Simulation summary

1. InPb2 in I4/mmm: DFT (r2SCAN) (remark: without LO-TO splitting) top zone-centre optical mode 83 cm^-1
2. TaNbPt<sub>14</sub> in P-1: DFT-PBEsol (remark: without LO-TO splitting) top zone-centre optical mode 199 cm^-1
3. Sr<sub>2</sub>FeWSe<sub>6</sub> in Fm-3m: PET-OMat-S (machine-learned potential) (remark: without LO-TO splitting) top zone-centre optical mode 250 cm^-1
4. Ag<sub>8</sub>CuIn<sub>3</sub> in P3m1: SevenNet-0 (machine-learned potential) (remark: without LO-TO splitting) top zone-centre optical mode 186 cm^-1
5. Sc<sub>2</sub>InSe in R-3m: PET-OMat-S (machine-learned potential) (remark: without LO-TO splitting) top zone-centre optical mode 253 cm^-1
6. Co<sub>4</sub>CuIn in F-43m: MACE-MPA-0 (machine-learned potential) (remark: without LO-TO splitting) top zone-centre optical mode 299 cm^-1
7. Na<sub>2</sub>ZrSO<sub>6</sub> in R-3: MACE-MPA-0 (machine-learned potential) (remark: without LO-TO splitting) top zone-centre optical mode 776 cm^-1
8. Fe8MnNi in P3m1: PET-OMat-S (machine-learned potential) (remark: without LO-TO splitting) top zone-centre optical mode 294 cm^-1